Mo3S3SeTe2 (Cm) by PBEsol+SOC → m_h* (harmonic average over directions) 1.032 m_0
KCuS (No. 62) by GGA-PBEsol (remark: doubtful) → m_h* (harmonic average over directions) 0.930 m_0